DFT results

compound, symmetry, system, theory, surface energy [J/m^2]
Rb6As2TeSe3S4, P21/m, (010) surface, r2SCAN meta-GGA, 0.20